Calculated properties

At the rev-vdW-DF2 level, MoO2Cl2(ads) on NH-precovered Mo(321) with a NH areal density of 12.6 × 10^14 cm⁻² (1.11 nm² surface supercell) (remark: a bond is so stretched that an adsorbate may be little more than its pieces; it may split as it lands) shows a shortest molybdenum-molybdenum bond from adsorbate to surface of 2.67 Å, a d_min(Cl–Mo), adsorbate Cl to surface Mo of 2.46 Å, a Mo–Cl bond distance in the adsorbate of 2.43 Å and a longest intra-adsorbate Mo-O bond length of 1.76 Å.